Calculated properties

* CoFe5(010) slab (Cmmm, #65), terminated by 2 Fe over FeCo: r2SCAN meta-GGA work function 4.87 eV